Computed values

Task: estimate the ωB97M-V/SMD//B3LYP-D4 result for the first transition state in the aqueous oxidation of the Si-Si bond of SiF3-SiH(SiH3)2 (a cluster model of silicon) by peracetic acid (3 further explicit waters, etchant at 1 mol/L, multistep oxidation; at this point: Si-O forms and H transfer).
Answer: Si(central)–Si(leaving) Wiberg index 0.91, IAO charge on the central Si atom 1.66 e, partial charge on the leaving silicon from intrinsic atomic orbital analysis -0.08 e and bond order (Wiberg) of the nascent Si–O bond 0.27

Q: What does ωB97X-D3(BJ) give for the WOF4···H2O2 precursor complex on the gas-phase protolysis pathway to WO(OOH)F3 + HF (singlet spin state)?
A: The relative entropy at 298 K and 1 bar (vs. separated reactants) is -149.0 J/(mol K) and the Hirshfeld group charge Q of the atoms originating from the first reactant is -0.16 e.

Task: estimate the harmonic transition-state theory on RPBE//rev-vdW-DF2 result for the decomposition of SiCl4* to SiCl3* + Cl* over silicon-terminated tetragonal WSi2(112) with preadsorbed nitrogen (7.2 atoms/nm²) (A = 1.24 nm²) (remark: the surface itself rearranges; the barrier may be too high, as the path starts above the reactants' lowest state; the saddle has no imaginary mode on a rigid slab; the layer rearranges into a higher form than its reference, and a lower one may exist).
Answer: common logarithm of the rate constant of the back reaction in s⁻¹ per site, at 300 °C and unit coverages -12.4

Q: What does PBEsol give for La–Ti co-doped polar o-phase Hf0.5Zr0.5O2 (Pca2_1) with La on 12.5% and Ti on 6.25% of cation sites, compensated by vacancies on 3.12% of O sites (unstressed, disorder represented by a single Hf13Zr13La4Ti2O62 quasirandom cell) (remark: not checked against measurements)?
A: The Hill-averaged bulk modulus is 174 GPa and the shear modulus (Voigt–Reuss–Hill average) is 74 GPa.

Q: What does harmonic transition-state theory on rev-vdW-DF2 give for AlH(CH3)2* → AlH(CH3)* + CH3* on the (110) face of CoAl, Al/Co-terminated, with 6.6 CO nm⁻² preadsorbed (A = 0.91 nm²) (remark: this method missed its lab check on clean surfaces' barriers; the layer rearranges into a higher form than its reference, and a lower one may exist)?
A: The log10(kf/s⁻¹) at 200 °C is 3.8, the log10(kf/s⁻¹) at 300 °C is 5.2, the log10(kf/s⁻¹) at 400 °C is 6.2, the common logarithm of the rate constant of the back reaction in s⁻¹ per site, at 300 °C and unit coverages is 2.5 and the decadic logarithm of the reactive sticking coefficient at 300 °C in the absence of blocking by the layer is 0.0.

Q: What does HSE06 give for F on C's site next to Sc on Si's site in 4H-SiC in P63mc (4H polytype, charge +1, spin 1/2, on the hexagonal site of C and the quasi-cubic site of Si, about Cs symmetry, nucleus: C with 4 Si at 1.85 to 1.91 Å and 1 Sc at 2.94 Å, 1.85 Å from the atom with the most spin)?
A: The A_iso(¹³C) is 28.5 MHz, the dipolar part of the ¹³C hyperfine interaction, (A∥ − A_iso)/2 is 7.26 MHz, the net spin within the atom's Voronoi cell is 0.074 electrons, the s-orbital spin population in the atom's PAW sphere is 0.005 electrons and the p-projected spin magnetization within the atom's PAW sphere is 0.033 electrons.

Q: What does r2SCAN with a full core hole give for an O atom (neighbours Ga at 1.81 Å (which has 4 O), Ga at 1.95 Å (5 O), Zn at 2.08 Å (5 O)) in amorphous 2:2:1 indium-gallium-zinc oxide (no defects, quench #6, broadening = 1 eV, energy calibrated to expt. ZnO peak) (remark: such values missed their lab check; a learned potential made the glass)?
A: The O K-edge onset energy (σ = 0.25 Mb) is 532.26 eV, the center of gravity of the O K-edge absorption from 528 to 548 eV is 538.58 eV, the O K-edge NEXAFS peak position (1st of 2) is 534.5 eV and the photon energy of O K-edge absorption peak 2 of 2 is 542.4 eV.

Task: estimate the LAK ΔSCF on r2SCAN geometries result for an O atom (neighbours Ga at 1.88 Å (which has 4 O), Ga at 1.91 Å (4 O), Ga at 2.20 Å (5 O), Ga at 2.20 Å (6 O); 3.96 Å from the defect) at an O vacancy holding one H (charge +1; as H on metal; the missing O was bonded to 3 Ga; nearest metals Ga at 1.8 Å, Ga at 2.1 Å, Ga at 2.4 Å, Ga at 3.2 Å and Ga at 3.5 Å) in non-crystalline Ga2O3 (remark: not checked against measurements; a learned potential made the glass; without the cell's charged background, about 0.2 eV higher per unit of positive charge).
Answer: oxygen 1s core-level binding energy minus its mean value in the film without defects 0.40 eV